Simulation summary

| Crystal | Case | Functional | d(Mn-O) to the leaving ligand in the reactant [Å] | Total Wiberg-Mayer bond order to the leaving ligand | Σq_Bader over the atoms of the leaving ligand, reactant state [e] | Electronic dissociation energy with fragments kept at their geometries in the reactant [kJ mol⁻¹] |
|---|---|---|---|---|---|---|
| gas-phase reaction Mn(tfac)2 → Mn(tfac) + tfac | tfac: trifluoroacetylacetonato | PBE0-D3(BJ) | 2.025 | 0.55 | -0.78 | 504 |
| gas-phase reaction Mn(thd)2 → Mn(thd) + thd | thd: 2,2,6,6-tetramethyl-3,5-heptanedionato | PBE0-D3(BJ) | 2.015 | 0.56 | -0.77 | 496 |